{"compound": "clean Co(0001)", "system": "ordered monolayer of the sulfonic acid C4H10O3S (R-SO3H → RSO3* + ½ H2, R = butyl)", "method": "rev-vdW-DF2", "remark": "not checked against measurements; a small difference, which magnifies errors", "energy change per molecule added on taking the packing density from 3.17 to 3.81 per nm² (negative if energy is released) [eV]": -1.1, "energy change per molecule added on taking the packing density from 3.81 to 4.76 per nm² (negative if energy is released) [eV]": -1.9}
{"compound": "a single Mo adatom on bare MgO(100)", "method": "rev-vdW-DF2", "remark": "the same calculation in r2SCAN+rVV10 missed its lab check on barriers", "lowest-barrier direction's hop activation energy [eV]": 0.141}